Simulation summary

Formula, Symmetry, Method, Remark, Result
Ti3VPd8, "C2/m, monoclinic", SevenNet-0 (machine-learned potential), -, VRH shear modulus G 34.70 GPa; Hill Young's modulus EH 97.29 GPa; ω_max(Γ) of the simulation cell 189.1 1/cm; formation energy referenced to the Immm phases of VPd2 and TiPd2 -14.38 meV/atom; νH 0.402; longitudinal acoustic velocity (polycrystalline average) 4.732 km s⁻¹
YAgSSe, P21, DFT-r2SCAN, -, VRH shear modulus G 30.34 GPa; Hill Young's modulus EH 78.85 GPa; νH 0.299; longitudinal acoustic velocity (polycrystalline average) 4.387 km s⁻¹; aggregate shear-wave velocity VS 2.348 km s⁻¹; θD from elastic constants 273.7 K
Ti5Ni6Al, "Immm, orthorhombic", EAM (force field), doubtful: it relaxed to a cell whose proportions differ from the given one's by over 8%, VRH shear modulus G 35.16 GPa; Hill Young's modulus EH 96.09 GPa; νH 0.367; longitudinal acoustic velocity (polycrystalline average) 5.242 km s⁻¹; aggregate shear-wave velocity VS 2.406 km s⁻¹; θD from elastic constants 334.2 K
CdHgZnSe3, "Cm, monoclinic", Stillinger-Weber (force field), -, VRH shear modulus G 25.31 GPa; Hill Young's modulus EH 66.06 GPa; νH 0.305; longitudinal acoustic velocity (polycrystalline average) 3.717 km s⁻¹; aggregate shear-wave velocity VS 1.969 km s⁻¹; θD from elastic constants 220.9 K